We ran r2SCAN on a Ga atom (bonded to 4 O at 1.86 to 1.92 Å) in amorphous InGaO_x (In/Ga = 1/5) (melt-quench model no. 7, without defects) (remark: such values missed their lab check; a learned potential made the glass) and found that its quadrupole coupling C_Q of ⁷¹Ga is -23.0 MHz and its field-gradient asymmetry η is 0.35. When a Ga atom (neighbours O at 1.82, 1.83 and 1.94 Å; H at 1.55 Å; nearest metal Ga at 2.84 Å; 1.55 Å from the defect) at an O vacancy holding two H (charge 0; as two H on metals; the missing O was bonded to 3 Ga; nearest metals Ga at 1.7 Å, Ga at 2.1 Å, Ga at 2.9 Å, Ga at 3.2 Å and Ga at 3.5 Å) in amorphous form of Ga2O3 is calculated with HSE06 on r²SCAN geometries (remark: such values missed their lab check; a learned potential made the glass; the sign means little, as η is near 1), the quadrupole coupling C_Q of ⁷¹Ga is 25.2 MHz and the field-gradient asymmetry η is 0.98. We ran HSE06 on r²SCAN geometries on a Ga atom (bonded to 5 O; to 4 O without the defect; 3.07 Å from the defect) at interstitial H (charge +1; as a hydroxyl; nearest metals Ga at 2.3 Å, Ga at 2.4 Å, Ga at 2.7 Å, Ga at 2.9 Å and Ga at 3.0 Å) in amorphous GaZnO_x (Ga/Zn = 5/1) (remark: such values missed their lab check; a learned potential made the glass) and found that its quadrupole coupling C_Q of ⁷¹Ga is -26.0 MHz. We ran r2SCAN on a Ga atom (bonded to 4 O; 2.61 Å from the defect) at an O vacancy (charge +2; the missing O was bonded to 2 Ga and 1 Zn; nearest metals Zn at 2.0 Å, Ga at 2.3 Å, Ga at 2.6 Å, In at 3.0 Å and Ga at 3.7 Å) in amorphous phase of In-Ga-Zn-O with 1:4:1 cation stoichiometry (remark: such values missed their lab check; a learned potential made the glass; includes a lasting rearrangement of the glass) and found that its quadrupole coupling C_Q of ⁷¹Ga is 23.6 MHz and its field-gradient asymmetry η is 0.88. We ran r2SCAN on a Ga atom (with a share of the trapped electrons; neighbours O at 1.90, 1.95 and 1.95 Å; nearest metal Ga at 2.50 Å; 1.09 Å from the defect) at an O vacancy with one H 3.0 Å away (charge -1; as H on metal; the missing O was bonded to 2 Ga and 2 Zn; the metals nearest to the vacant site are Ga at 1.1 Å, Ga at 1.7 Å, Zn at 2.5 Å, Ga at 3.2 Å and Zn at 3.4 Å) in amorphous Ga-Zn oxide (Ga:Zn = 2:1) (remark: such values missed their lab check; a learned potential made the glass; metals trap two of the electrons; includes a lasting rearrangement of the glass) and found that its quadrupole coupling C_Q of ⁷¹Ga is -25.9 MHz and its field-gradient asymmetry η is 0.63.